Compound & Symmetry & System & Functional & Remark & Result \\
\hline
the reaction AlCl3* → AlCl2* + Cl* on Al-terminated RuAl(100) precovered with 1.9 tmm per nm² & - & 1.07 nm² cell, tmm: trimethylenemethane & harmonic transition-state theory on r²SCAN+rVV10//rev-vdW-DF2 & the same calculation in rev-vdW-DF2 missed its lab check on clean surfaces' barriers; the saddle has no imaginary mode on a rigid slab; the saddle is mainly another motion than the bond's breaking; may be too fast, as any rise to the separated fragments isn't counted & log10(k1/s⁻¹), forward step, T = 200 °C -1.3; log10(k1/s⁻¹), forward step, T = 300 °C 1.1; log10(k1/s⁻¹), forward step, T = 400 °C 2.9; log10 of the reactive sticking coefficient at 300 °C, neglecting site blocking by the layer 0.0 \\
amorphous InGaZnO_x (In/Ga/Zn molar ratio 3/2/1) & - & O atom (bonded to 2 In and 1 Ga; to 2 In and 2 Ga without the defect; 2.90 Å from the defect) at interstitial H (charge -1; as a hydroxyl; nearest metals Zn at 2.2 Å, Zn at 2.4 Å, Zn at 2.5 Å, In at 3.0 Å and In at 3.1 Å) & r²SCAN & such values missed their lab check; a learned potential made the glass; the structure isn't a minimum in HSE06; it may ionize in a larger cell; metals trap two of the electrons, and in HSE06 such forms are almost never as stable as charge +1 & C_Q (e²qQ/h) of ¹⁷O 4.48 MHz; quadrupolar asymmetry parameter ηQ 0.33 \\
baddeleyite-type HfO2 & - & zirconium–yttrium defect pair (Zr_Hf–Y_Hf), charge 0, spin 1/2, about C1 symmetry, nucleus: Zr with 7 O at 1.99 to 2.26 Å, part of the defect, 3.72 Å from the atom with the most spin & PBEsol on HSE06 geometries & the sign means little, as η is near 1 & quadrupole interaction constant eQV_zz/h for zirconium-91 -28.1 MHz \\
amorphous GaZnO_x (Ga/Zn = 2/1) & - & O atom (bonded to 2 Ga and 1 Zn at 1.86 to 1.99 Å), defect-free, melt-quenched sample 5 & LAK on r²SCAN geometries & such values missed their lab check; a learned potential made the glass & C_Q (e²qQ/h) of ¹⁷O 3.21 MHz \\
hydroxylated In2O3 (bixbyite) (111), 3.4 bridging OH/nm^2 & - & reaction O-H* + Sn(OMe)4 → O-Sn(OMe)3* + MeOH (first ligand exchange), in-plane supercell area 1.78 nm² & rev-vdW-DF2//r²SCAN+rVV10 & r2SCAN+rVV10 missed its lab check on barriers; a lower path may exist; the saddle may be that of another motion & activation energy with respect to the adsorbed reactant 1.07 eV; apparent barrier referenced to separated reactants -1.66 eV; energy barrier of the reverse surface reaction, from adsorbed products 0.28 eV; overall kinetic barrier for reaction and desorption (largest cumulative climb between any state and a later one) 1.54 eV \\
amorphous InGaO_x (In/Ga = 1/1) & - & O atom (bonded to 3 In and 1 Ga; 3.58 Å from the defect) at interstitial H (charge +1; as a hydroxyl; nearest metals Ga at 2.4 Å, Ga at 2.5 Å, Ga at 2.5 Å, Ga at 2.6 Å and In at 3.2 Å) & r²SCAN & such values missed their lab check; a learned potential made the glass & C_Q (e²qQ/h) of ¹⁷O 4.36 MHz; quadrupolar asymmetry parameter ηQ 0.64 \\
Ir self-diffusion along the Σ11 (113)[1-10] symmetric tilt grain boundary in fcc Ir & - & - & RPBE & the same calculation in r2SCAN missed its lab check & vacancy migration barrier along [1-10] (Ir vacancy) 1.04 eV; vacancy migration barrier along [33-2] (Ir vacancy) 2.18 eV; Ir self-interstitial migration energy along [1-10] 0.79 eV; Ir self-interstitial migration energy along [33-2] 1.16 eV \\
Si(CH2NH2)(OH)2-OSiH3 in water & - & unreacted, with the bond to be attacked shown as a dash & B3LYP-D4/C-PCM & - & distance between the central Si and the leaving O 1.633 angstrom \\
Sn-doped GaN (P63mc, 6.25% of N sites substituted, 2.7×10²¹ cm⁻³) & - & periodic dopants in charge state q = 0, undoped lattice parameters from r2SCAN, w/o SOC & r²SCAN & not checked against measurements & computed centroid of the third-lowest majority-spin gap impurity band relative to E_VBM 2.22 eV; computed bottom of the third-lowest majority-spin impurity band in the gap (above the valence band edge) 1.44 eV; computed top of the third-lowest majority-spin impurity band in the gap (above the valence band edge) 2.88 eV; filling fraction of the third-lowest majority-spin impurity band inside the gap 78 %; share on Sn of the third-lowest majority-spin impurity band in the gap 36 %; share on Sn's neighbors of the third-lowest majority-spin impurity band in the gap 27 % \\
AlRh & Pm-3m & vacancy-mediated migration of cobalt, at a Rh lattice site with a paired Rh vacancy, rich limits bounded by the pure elements or by spontaneously forming vacancies, no competing compounds included & r²SCAN & this method missed its lab check; an upper bound; diffusion in real samples may be far faster & Ea for diffusion, equilibrium cv, Rh-rich 5.40 eV; Ea for diffusion, equilibrium cv, Al-rich 3.62 eV \\
siloxane-terminated α-quartz SiO2(0001) & - & band of the antisymmetric C-H stretch of CH3 bonded to N (the higher in wavenumber of 2 such; one mode per cell) at the reacting site after the step SiMe3(NMe2) → SiMe3* + NMe2*, 1.4 nm² per periodic cell & PBEsol & not checked against measurements; the product may have lower forms; rough, from few k-points & infrared intensity per cell, sum of the two in-plane polarizations 4.8 km/mol \\
Si2Ti & Cmcm & nitrogen trapped by the silicon vacancy, energetically most favorable Si site, N adjacent to 3 Si and 2 Ti & r²SCAN & - & lowest of the three local vibrational mode energies of N (host atoms fixed) 60 meV; intermediate ħω of the three localized N modes in a rigid host lattice 71 meV; vibrational quantum hν of N in a rigid host (stiffest of three modes) 83 meV \\